First-principles data

Calculations on a neutral Cs vacancy in Cs2NaCrF6 (space group Fm-3m) (40-atom cell) with r2SCAN+rVV10 yield a net μ$_{spin}$ per cell of 11 μB and a largest on-site spin moment of 2.353 μB. Calculations on a neutral missing selenium atom (site 4 of 4) in NaCr$_{5}$Se$_{8}$ (space group C2/m) (periodic cell with 28 atoms) with SCAN+rVV10 yield a net μ$_{spin}$ per cell of 32 μB and a largest on-site spin moment of 3.662 μB. Calculations on Zn substituting for Li in LiFeCl4 (space group I-4) (1 in 5) with DFT (r2SCAN) yield a net μ$_{spin}$ per cell of 24 μB and a largest on-site spin moment of 3.905 μB. With TASK, we obtain for hydrogen replacing oxygen (3-fold site) in PdTeO$_{3}$ (space group P2$_{1}$/m) (substitution level 1/18) a net μ$_{spin}$ per cell of 0.998 μB and a largest on-site spin moment of 0.372 μB. With DFT (PBEsol), we obtain for In substituting for Zn (site 1 of 5) in CdZn5SSe5 (space group P3m1) (1 in 15) (remark: doubtful: the moment doesn't fit the electron count, so bands are partly filled on this k-mesh) a net μ$_{spin}$ per cell of 0.875 μB and a largest on-site spin moment of 0.175 μB. With DFT (LDA), we obtain for a neutral missing bismuth atom (site 2 of 4) in Bi$_{4}$Sb$_{2}$Se$_{3}$Te$_{6}$ (space group P3m1) (periodic cell with 45 atoms) (remark: doubtful: the moment doesn't fit the electron count, so bands are partly filled on this k-mesh) a net μ$_{spin}$ per cell of 0.778 μB and a largest on-site spin moment of 0.196 μB. Calculations on a neutral missing cesium atom (next to 3 F and 3 H) in Cs$_{3}$H$_{2}$F (space group P$\bar{3}$m1) (periodic cell with 24 atoms) with DFT (r2SCAN) yield a net μ$_{spin}$ per cell of 1 μB and a largest on-site spin moment of 0.184 μB. With DFT (r2SCAN), we obtain for tantalum replacing scandium (site 1 of 2) in bixbyite scandium oxide (substitution level 1/16) (remark: doubtful) a net μ$_{spin}$ per cell of 1.926 μB. Calculations on a neutral Cl vacancy in Cs2KRhCl6 (space group Fm-3m) (40-atom cell) with DFT (PBEsol) yield a net μ$_{spin}$ per cell of 1 μB and a largest on-site spin moment of 0.628 μB. Calculations on lutetium replacing tungsten in huanzalaite (magnesium tungstate) (substitution level 1/8) with DFT (r2SCAN) yield a net μ$_{spin}$ per cell of 3 μB and a largest on-site spin moment of 0.755 μB. With DFT (PBEsol), we obtain for hafnium replacing copper in chalcopyrite copper gallium sulfide (substitution level 1/8) (remark: doubtful: the moment doesn't fit the electron count, so bands are partly filled on this k-mesh) a net μ$_{spin}$ per cell of 1.243 μB and a largest on-site spin moment of 0.222 μB. Calculations on a Te dopant on a Ru site (Te_Ru) in Ba2LaO6Ru (space group R-3) (1 out of 4) with r2SCAN+rVV10 (remark: not the ground state) yield a net μ$_{spin}$ per cell of 8 μB and a largest on-site spin moment of 1.649 μB.